DFT results

| Formula | Case | Method | Remark | Thermodynamically stable charge state with the Fermi level at the Si valence band maximum [e] | Thermodynamically stable charge state for EF at the Si CBM [e] |
|---|---|---|---|---|---|
| Si dangling bond (backed by three O) near the interface of SiO2 on Si(001) under 1.5% biaxial tension | z = 3.6 Å into amorphous SiO2, with z = 0 at interface 2 | HISS | one site in one model; shallow levels aren't counted | 1 | 0.00 |
| N vacancy close to the Si(001)/Si3N4 interface | at a depth of 2.1 Å in amorphous Si3N4 from interface 1, 3-fold coordinated by Si | TASK | one site in one model; shallow levels aren't counted | 1 | 0.00 |